Simulation summary

We ran r²SCAN + transition-state theory on an interstitial O2 molecule in a-InGaZnO of composition In:Ga:Zn = 1:3:2 (mean over sites beside voids) (remark: a learned potential made the glass; not checked against measurements; it may sooner change its charge at most sites; a lower hop is often missed; one hop doesn't show how mobile it is) and found that its lg of the lowest-barrier O2 hop rate in s⁻¹ at 100 °C and charge 0 is -11.5, its lg of the lowest-barrier O2 hop rate in s⁻¹ at 250 °C and charge 0 is -4.7 and its lg of the lowest-barrier O2 hop rate in s⁻¹ at 400 °C and charge 0 is -0.9.
When oxygen vacancy in amorphous indium–tin–zinc oxide (In:Sn:Zn atomic ratio 1:1:1) (mean over sites) is calculated with DD-PBE0 + transition-state theory with r²SCAN prefactors (remark: a learned potential made the glass; not checked against measurements), the log10 of the vacancy hop rate (s⁻¹), lowest-barrier hop, charge state +2, 100 °C is 4.9, the log10 of the vacancy hop rate (s⁻¹), lowest-barrier hop, charge state +2, 250 °C is 7.2 and the log10 of the vacancy hop rate (s⁻¹), lowest-barrier hop, charge state +2, 400 °C is 8.5.
We ran DD-PBE0 + transition-state theory with r²SCAN prefactors on O interstitial in amorphous In-Ga-Zn-O (In:Ga:Zn = 2:1:2) (mean over sites) (remark: a learned potential made the glass; not checked against measurements; it may sooner change its charge at most sites; a lower hop is often missed) and found that its log10 of the lowest-barrier hop rate per second, charge 0, O-O bond passing to another pair of O, at 100 °C is -6.4, its log10 of the lowest-barrier hop rate per second, charge 0, O-O bond passing to another pair of O, at 250 °C is -0.8 and its log10 of the lowest-barrier hop rate per second, charge 0, O-O bond passing to another pair of O, at 400 °C is 2.3.
When amorphous InGaZnO4 (quenching rate = 3 K/ps) with one O atom replaced by F (mean over sites) is calculated with HSE06 (relaxed in HSE06) + transition-state theory with r²SCAN prefactors (remark: a learned potential made the glass; not checked against measurements; a lower hop is often missed; one hop doesn't show how mobile it is), the log10 k_hop for F relocating by its lowest-barrier hop, k in s⁻¹, q = +1, 100 °C is -8.5, the log10 k_hop for F relocating by its lowest-barrier hop, k in s⁻¹, q = +1, 250 °C is -2.2 and the log10 k_hop for F relocating by its lowest-barrier hop, k in s⁻¹, q = +1, 400 °C is 1.3.
We ran HISS + transition-state theory with r²SCAN prefactors on amorphous indium gallium oxide (1:5 In:Ga) with one O replaced by F (mean over sites) (remark: a learned potential made the glass; not checked against measurements; a lower hop is often missed; one hop doesn't show how mobile it is) and found that its log10 k_hop for F relocating by its lowest-barrier hop, k in s⁻¹, q = +1, 100 °C is -7.6, its log10 k_hop for F relocating by its lowest-barrier hop, k in s⁻¹, q = +1, 250 °C is -1.7 and its log10 k_hop for F relocating by its lowest-barrier hop, k in s⁻¹, q = +1, 400 °C is 1.5.
We ran DD-PBE0 + transition-state theory with r²SCAN prefactors on interstitial O in amorphous In-Ga-Zn oxide (In:Ga:Zn = 2:1:1) (mean over sites) (remark: a learned potential made the glass; not checked against measurements; it may sooner change its charge at most sites; a lower hop is often missed) and found that its log10 Γ for the lowest-barrier hop of the extra oxide ion, Γ in s⁻¹, q = -2, 100 °C is 0.6 and its log10 Γ for the lowest-barrier hop of the extra oxide ion, Γ in s⁻¹, q = -2, 250 °C is 4.2.
When hydrogen interstitial (H_i) in amorphous SnO2 (mean over sites) is calculated with DD-PBE0 + transition-state theory with r²SCAN prefactors (remark: a learned potential made the glass; not checked against measurements; only 6 of 18 sites gave a value; in r2SCAN it would probably ionise first at some sites), the log₁₀ Γ (Γ in s⁻¹), minimum-barrier H hop between metal sites, charge -1, T = 100 °C is 1.9, the log₁₀ Γ (Γ in s⁻¹), minimum-barrier H hop between metal sites, charge -1, T = 250 °C is 5.0 and the log₁₀ Γ (Γ in s⁻¹), minimum-barrier H hop between metal sites, charge -1, T = 400 °C is 6.7.
We ran HISS + transition-state theory with r²SCAN prefactors on oxygen vacancy in amorphous indium–gallium–zinc oxide (In:Ga:Zn atomic ratio 3:2:1) (mean over sites) (remark: a learned potential made the glass; not checked against measurements; leaves out hops that are too fast for the theory, which lowers the mean) and found that its log10 of the vacancy hop rate (s⁻¹), lowest-barrier hop, charge state +2, 100 °C is 3.3.